crystal, symmetry, system, functional, remark, result
BaGa4, I4/mmm, "(100) surface, 6.8 Å film", HSE06, doubtful, work function 3.7 eV
MgRh3In2, #164, "(10-10) surface, t_film = 11.6 Å", r2SCAN, -, work function 4.3 eV
cubic boron arsenide, #216, -, r2SCAN, -, formation energy -0.1 eV/atom
Hf6In2N, #164, "(0001) surface, t_film = 5.1 Å", r2SCAN+SOC, -, work function 4.3 eV